Task: estimate the optB88-vdW//rev-vdW-DF2 result for the elementary step CH3C(CH)CHC(CH3)CH2O* + O* → CH3C(C)CHC(CH3)CH2O* + OH* on Ru(10-11) (remark: the same calculation in rev-vdW-DF2 missed its lab check).
Answer: activation barrier from the separately adsorbed reactants 1.31 eV

Q: What does r2SCAN+rVV10 on r2SCAN geometries give for the recoil ejection of Al from the surface of bare α-Al2O3(0001) (kick along the outward normal to the Al atom, which has 3 Al-O bonds to the surface and is outermost, 1.37 nm² cell at 0 K) (remark: not checked against measurements)?
A: The frozen-atom removal energy (to take neutral Al far away with every atom frozen) is 14.54 eV.